PET-OMat-S (machine-learned potential) run on Ag6AlCa2Ga3 (#187) finished: energy of formation = -0.3 eV/atom
SevenNet-0 (machine-learned potential) run on MgO4Te (#82) finished: energy of formation = -1.5 eV/atom
r²SCAN+SOC run on Ag2SSiTe3Zn (#8) finished: energy of formation = -0.3 eV/atom
PET-OMAD-S (machine-learned potential) run on Cd3S2Te2Zn (#160) finished: energy of formation = -0.5 eV/atom
DFT-LDA run on AsH3K3Na3Sb2 (#146) (remark: doubtful: it includes the strain energy of another functional's geometry) finished: energy of formation = -0.3 eV/atom
GGA-PBEsol run on AsBe2P3Si2 (#5) finished: energy of formation = -0.3 eV/atom
GGA-PBEsol run on Cl2IMg3N (#6) finished: energy of formation = -1.3 eV/atom
GGA-PBEsol run on Nb3Pd (#65) finished: energy of formation = -0.2 eV/atom